PBE gives LiCrF<sub>4</sub> [#14] a crystallographic density D<sub>x</sub> of 3.36 g/cm3, an energy above the convex hull of competing phases of 7 meV/atom and a cohesive energy E<sub>c</sub> of 4.49 eV atom⁻¹.

r2SCAN gives RaRu<sub>2</sub>O<sub>6</sub> [#227] a crystallographic density D<sub>x</sub> of 6.87 g/cm3, an energy above the convex hull of competing phases of 49 meV/atom and a cohesive energy E<sub>c</sub> of 5.04 eV atom⁻¹.

r2SCAN+U predicts that CaFeO<sub>3</sub> [#11] has a crystallographic density D<sub>x</sub> of 4.46 g/cm3 and an energy above the convex hull of competing phases of 81 meV/atom.

r2SCAN gives ZrPtBe<sub>2</sub> [#225] a crystallographic density D<sub>x</sub> of 9.71 g/cm3 and a total DOS at the Fermi energy of 0.443 per eV per atom.

r2SCAN predicts that MgPb5 [R-3] has a crystallographic density D<sub>x</sub> of 9.81 g/cm3, an energy above the convex hull of competing phases of 64 meV/atom, a cohesive energy E<sub>c</sub> of 2.61 eV atom⁻¹ and a total DOS at the Fermi energy of 0.42 per eV per atom.

PBE predicts that ScTa<sub>5</sub>Pt<sub>2</sub> [#115] has a crystallographic density D<sub>x</sub> of 15.76 g/cm3, an energy above the convex hull of competing phases of 86 meV/atom, a cohesive energy E<sub>c</sub> of 7.41 eV atom⁻¹ and a total DOS at the Fermi energy of 0.59 per eV per atom.

Experiment gives SrAu2Ge2 (I4/mmm) a density of 9.89 g/cm³ (ThCr2Si2 type, X-ray density, X-ray diffraction). r2SCAN predicts that SrAu<sub>2</sub>Ge<sub>2</sub> [#139] has a crystallographic density D<sub>x</sub> of 9.71 g/cm3, an energy above the convex hull of competing phases of -17 meV/atom, a cohesive energy E<sub>c</sub> of 3.79 eV atom⁻¹ and a total DOS at the Fermi energy of 0.30 per eV per atom.

r2SCAN gives SrLaTiMoO<sub>6</sub> [#2] a crystallographic density D<sub>x</sub> of 6.18 g/cm3 and a cohesive energy E<sub>c</sub> of 6.45 eV atom⁻¹.

r2SCAN gives antiperovskite Ni<sub>3</sub>CdN a crystallographic density D<sub>x</sub> of 9.03 g/cm3, an energy above the convex hull of competing phases of -94 meV/atom, a cohesive energy E<sub>c</sub> of 4.06 eV atom⁻¹ and a total DOS at the Fermi energy of 0.50 per eV per atom.

r2SCAN gives Co3TeO6 [R3] a crystallographic density D<sub>x</sub> of 6.24 g/cm3, an energy above the convex hull of competing phases of 128 meV/atom and a cohesive energy E<sub>c</sub> of 4.49 eV atom⁻¹.

PBE predicts that CsZnInF<sub>6</sub> [#74] has a crystallographic density D<sub>x</sub> of 4.33 g/cm3, an energy above the convex hull of competing phases of -31 meV/atom and a cohesive energy E<sub>c</sub> of 3.78 eV atom⁻¹.

r2SCAN+rVV10 gives Mg<sub>5</sub>CdAs<sub>2</sub>P<sub>2</sub> [#156] a crystallographic density D<sub>x</sub> of 3.63 g/cm3 and a cohesive energy E<sub>c</sub> of 3.02 eV atom⁻¹.

r2SCAN predicts that Li<sub>3</sub>CuSiO<sub>4</sub> [#42] has a crystallographic density D<sub>x</sub> of 3.46 g/cm3, an energy above the convex hull of competing phases of 136 meV/atom and a cohesive energy E<sub>c</sub> of 4.88 eV atom⁻¹.

r2SCAN+rVV10 gives KNbBr6 [I-4] a crystallographic density D<sub>x</sub> of 3.79 g/cm3, an energy above the convex hull of competing phases of 12 meV/atom and a cohesive energy E<sub>c</sub> of 3.32 eV atom⁻¹.

r2SCAN+U predicts that Fe<sub>7</sub>Ge<sub>4</sub>O<sub>16</sub> [#10] has a crystallographic density D<sub>x</sub> of 5.32 g/cm3 and an energy above the convex hull of competing phases of 26 meV/atom.

r2SCAN gives KAg<sub>4</sub>Br<sub>5</sub> [#82] a crystallographic density D<sub>x</sub> of 4.35 g/cm3, an energy above the convex hull of competing phases of 51 meV/atom and a cohesive energy E<sub>c</sub> of 2.61 eV atom⁻¹.

r2SCAN gives TiPd<sub>2</sub>Al<sub>3</sub> [#123] a crystallographic density D<sub>x</sub> of 6.37 g/cm3, an energy above the convex hull of competing phases of 32 meV/atom, a cohesive energy E<sub>c</sub> of 4.69 eV atom⁻¹ and a total DOS at the Fermi energy of 0.38 per eV per atom.

r2SCAN predicts that Sc<sub>2</sub>ThS<sub>4</sub> [#10] has a crystallographic density D<sub>x</sub> of 4.77 g/cm3, an energy above the convex hull of competing phases of 52 meV/atom, a cohesive energy E<sub>c</sub> of 5.86 eV atom⁻¹ and a total DOS at the Fermi energy of 0.40 per eV per atom.

r2SCAN gives CrAlSi<sub>2</sub> [#136] a crystallographic density D<sub>x</sub> of 3.78 g/cm3, an energy above the convex hull of competing phases of 216 meV/atom and a cohesive energy E<sub>c</sub> of 4.09 eV atom⁻¹.

Experiment gives NaBF4 (ferruccite, Cmcm) a density of 2.507 g/cm³ (from unit cell, X-ray). r2SCAN predicts that NaBF<sub>4</sub> [#215] has a crystallographic density D<sub>x</sub> of 2.50 g/cm3, an energy above the convex hull of competing phases of 51 meV/atom and a cohesive energy E<sub>c</sub> of 4.92 eV atom⁻¹.

r2SCAN gives Th2RuSi3 [C2221] a crystallographic density D<sub>x</sub> of 8.74 g/cm3, an energy above the convex hull of competing phases of 14 meV/atom, a cohesive energy E<sub>c</sub> of 6.21 eV atom⁻¹ and a total DOS at the Fermi energy of 0.51 per eV per atom.

PBE gives CrMnFe<sub>2</sub> [#164] (ISPIN = 1) a crystallographic density D<sub>x</sub> of 8.48 g/cm3, a cohesive energy E<sub>c</sub> of 4.33 eV atom⁻¹ and a total DOS at the Fermi energy of 1.10 per eV per atom.

PBE gives Heusler YCu<sub>2</sub>In a crystallographic density D<sub>x</sub> of 7.46 g/cm3, an energy above the convex hull of competing phases of 28 meV/atom, a cohesive energy E<sub>c</sub> of 3.72 eV atom⁻¹ and a total DOS at the Fermi energy of 0.37 per eV per atom.

r2SCAN gives TlAgF<sub>6</sub> [#84] a crystallographic density D<sub>x</sub> of 7.14 g/cm3 and a cohesive energy E<sub>c</sub> of 2.79 eV atom⁻¹.

PBE predicts that LaCrSe<sub>3</sub> [#62] has a crystallographic density D<sub>x</sub> of 6.27 g/cm3, an energy above the convex hull of competing phases of -8 meV/atom and a cohesive energy E<sub>c</sub> of 4.53 eV atom⁻¹.

r2SCAN predicts that half-Heusler VCoSb has a crystallographic density D<sub>x</sub> of 7.84 g/cm3, a cohesive energy E<sub>c</sub> of 4.16 eV atom⁻¹ and a total DOS at the Fermi energy of 0.96 per eV per atom.

r2SCAN gives HfFe<sub>8</sub>Al<sub>4</sub> [#139] a crystallographic density D<sub>x</sub> of 7.00 g/cm3, a cohesive energy E<sub>c</sub> of 4.66 eV atom⁻¹ and a total DOS at the Fermi energy of 0.52 per eV per atom.

r2SCAN gives MgPtAu<sub>4</sub> [#174] a crystallographic density D<sub>x</sub> of 16.41 g/cm3, a cohesive energy E<sub>c</sub> of 3.78 eV atom⁻¹ and a total DOS at the Fermi energy of 0.32 per eV per atom.

r2SCAN+rVV10 predicts that Ag<sub>2</sub>PdCl<sub>4</sub> [#14] has a crystallographic density D<sub>x</sub> of 5.11 g/cm3, an energy above the convex hull of competing phases of 11 meV/atom and a cohesive energy E<sub>c</sub> of 2.97 eV atom⁻¹.

r2SCAN+rVV10 predicts that Rb<sub>2</sub>SnO<sub>3</sub> [#63] has a crystallographic density D<sub>x</sub> of 4.98 g/cm3, an energy above the convex hull of competing phases of -42 meV/atom and a cohesive energy E<sub>c</sub> of 4.10 eV atom⁻¹.

r2SCAN+rVV10 predicts that AgIn3As2Te2 [Pmc21] has a crystallographic density D<sub>x</sub> of 5.80 g/cm3, a cohesive energy E<sub>c</sub> of 3.10 eV atom⁻¹ and a total DOS at the Fermi energy of 0.005 per eV per atom.

PBE gives Fe<sub>6</sub>Co<sub>3</sub>Sn<sub>7</sub> [#166] a crystallographic density D<sub>x</sub> of 8.42 g/cm3, an energy above the convex hull of competing phases of 10 meV/atom, a cohesive energy E<sub>c</sub> of 4.19 eV atom⁻¹ and a total DOS at the Fermi energy of 0.34 per eV per atom.